DFT results

GAM predicts that substitutional silicon on the phosphorus site (SiP) (site 2 of 3) in Al$_5$P$_3$As$_2$ [Cm] (1 in 15) has a calculated widest gap in the density of states around E$_F$ of 1.704 eV and a calculated energy gap between occupied and unoccupied states of 0.000 eV.

PBEsol predicts that Co$_2$ZnSi [Fm$\bar{3}$m] (remark: doubtful: the average over energy may be far from the value at the Fermi level itself, and can even change the other way) has a near-Fermi-level density of states (DOS, window half-width ≈ 0.2 eV) of 0.669 states/eV per atom.

r2SCAN+D3(BJ) predicts that IrSF [R3m] has a calculated widest gap in the density of states around E$_F$ of 1.496 eV and a calculated energy gap between occupied and unoccupied states of 1.496 eV.

LC-ωPBE gives Se substituting for O (next to 2 Sb and 1 Sc) in ScSbO4 [C2/c] (1 in 16) a calculated widest gap in the density of states around E$_F$ of 9.006 eV and a calculated energy gap between occupied and unoccupied states of 9.006 eV.

r2SCAN+D3(BJ)+SOC predicts that the (10$\bar{1}$0) face of Ti$_2$Ge [P6$_3$/mmc] (11.6 Å film) has a calculated energy gap of 0.00 eV.

HSE06 predicts that a neutral oxygen interstitial (O$_{i}$) in TaPt$_7$ [C2/m] (32-atom cell) has a near-Fermi-level density of states (DOS, window half-width ≈ 0.4 eV) of 0.529 states/eV per atom.

r2SCAN gives the (001) face of In$_2$ZrCl$_6$ [C2/m] (22.9 Å film) (remark: doubtful: the cell may not be fully relaxed) a calculated energy gap of 2.73 eV.

BEEF-vdW predicts that the (110) face of CoGaGe [F$\bar{4}$3m] (9.8 Å film) has a WF of 4.82 eV.

r2SCAN predicts that M-YTaO4 [C2/c] has an incompressibility of 164 GPa.

PBEsol predicts that Cs2BaSn2S4 [C2/m] (remark: without LO-TO splitting) has an ω$_{max}$(Γ) of 287 cm⁻¹.

PBEsol gives substitutional mercury on the cadmium site (HgCd) in Cu$_2$CdO$_4$ [I4$_1$/a] (1 in 4) a calculated widest gap in the density of states around E$_F$ of 0.293 eV and a calculated energy gap between occupied and unoccupied states of 0.293 eV.

LDA predicts that the (100) face of PbSnO$_3$ [C2/m] (18.8 Å film) has an electron affinity of 4.67 eV.